Q: What does r²SCAN give for Na3In (space group I4/mmm) (P = 2 GPa)?
A: The density of states within about 0.2 eV of the Fermi level is 0.479 states/eV per atom and the mean Fermi velocity is 6.274 10⁵ m/s.

Q: What does PET-OMat-S (machine-learned potential) give for Hf2RuNi (space group Cmmm)?
A: The volume is 17 Å³/atom.

Task: estimate the PBE+D3(BJ) result for TiWS3Se (space group P3m1).
Answer: volume 18 Å³/atom

Task: estimate the r²SCAN result for Ga3AlPAs3 (space group Cm) (remark: doubtful: it includes the strain energy of another functional's geometry).
Answer: formation energy -0.5 eV/atom

Task: estimate the SCAN result for Ta5HfC3Si3 (space group Cm).
Answer: density of states within about 0.4 eV of the Fermi level 0.371 states/eV per atom

Task: estimate the PBE+U result for layered perovskite dipotassium manganese tetrafluoride ((001) biaxial strain, ε = +1%).
Answer: net magnetic moment 0.0 μB/atom

Task: estimate the SevenNet-0 (machine-learned potential) result for CaMgFeH6 (space group F-43m) ((110) biaxial strain, ε = -0.75%).
Answer: volume 9 Å³/atom

Q: What does rev-vdW-DF2 give for NiAsSe3 (space group C2/m) (+3% shear deformation between [100] and [010])?
A: The density of states within about 0.2 eV of the Fermi level is 0.595 states/eV per atom, the energy relative to the unstrained cell is 0.478 meV/atom and the shear stress is 0.232 GPa.